Simulation summary

* Sr$_2$Rh in Fm$\bar{3}$m, (111) surface, film 8.3 angstroms in thickness: hybrid DFT (HSE06) workfunction 2.36 eV
* La$_2$Pt$_4$ZnGa$_3$ in P$\bar{4}$m2: HISS near-Fermi-level density of states (DOS, window half-width ≈ 0.4 eV) 0.528 states/eV per atom
* SrAu6Ge in R-3m, (11-20) surface, 10.3 Å film: DFT (r2SCAN) surface energy per unit area 0.83 J m⁻²
* L12 Ni$_3$In, (311) surface, film 6.7 angstroms in thickness: PET-OMat-S (machine-learned potential) surface energy per unit area 1.63 J m⁻²
* HfTiTa2Ge2 in I4mm, (100) surface, 3.8 Å film: DFT (PBEsol) workfunction 4.06 eV
* SbTe in P$\bar{3}$m1, I atom occupying a Te lattice site (I$_\text{Te}$) (site 2 of 3), on 1 of 24 sublattice sites: PET-OMat-S+D3(BJ) (machine-learned potential) substitution energy E$_{sub}$ -0.20 eV
* Ti$_3$V$_2$CrC$_6$ in C2/m, Sc atom occupying a Ti lattice site (Sc$_\text{Ti}$) (site 1 of 2), on 1 of 6 sublattice sites: DFT (PBEsol) (remark: doubtful) maximum site-projected spin moment 0.468 μB
* Mn$_2$Au$_4$Pd$_3$ in C2/m: BLYP (remark: not the ground state) near-Fermi-level density of states (DOS, window half-width ≈ 0.4 eV) 0.423 states/eV per atom, spin polarization near the Fermi level -31.43 %, maximum site-projected spin moment 3.950 μB
* Al6B2N2As5P in P1: PET-OMat-S (machine-learned potential) bulk elastic modulus 87 GPa
* TiIn3 in I4/mmm, (100) surface, 4.2 Å film: r²SCAN+SOC workfunction 4.02 eV
* CaIr$_4$Si$_2$ in P4$_2$/mnm, (001) surface, film 9.6 angstroms in thickness: DFT (r2SCAN) near-Fermi-level density of states (DOS, window half-width ≈ 0.2 eV) 0.688 states/eV per atom
* Mg3AlB8 in P6/mmm, neutral Al vacancy, 48-atom cell: DFT (r2SCAN) near-Fermi-level density of states (DOS, window half-width ≈ 0.4 eV) 0.206 states/eV per atom
* MoAl$_4$ in I4/m, (110) surface, film 9.3 angstroms in thickness: DFT (r2SCAN) near-Fermi-level density of states (DOS, window half-width ≈ 0.2 eV) 0.553 states/eV per atom
* IrNi$_3$Si$_2$ in Pmc2$_1$, Fe atom occupying a Ni lattice site (Fe$_\text{Ni}$) (next to 8 Ni and 5 Si), on 1 of 12 sublattice sites: DFT (PBEsol) near-Fermi-level density of states (DOS, window half-width ≈ 0.4 eV) 0.424 states/eV per atom, spin polarization near the Fermi level -23.12 %, total spin moment m$_s$ of the cell 1.834 μB, maximum site-projected spin moment 1.768 μB
* BaTiO$_3$ in C2/m, (001) surface, film 18.1 angstroms in thickness: PBEsol+U (remark: doubtful: it includes the strain energy of another functional's geometry) surface energy per unit area 0.73 J m⁻²
* Ir$_8$Pd in I4/mmm, (110) surface, film 11.5 angstroms in thickness: MS1 near-Fermi-level density of states (DOS, window half-width ≈ 0.2 eV) 1.138 states/eV per atom